Calculated properties

Within r2SCAN+rVV10, one H2 molecule on free-standing graphene with a six-atom hole (one ring) (remark: r2SCAN+rVV10 missed its lab check on the few such cases measured; one such state, which may not be the lowest) is found to have an energy relative to the free gas (dissociated and chemisorbed) of -5.14 eV.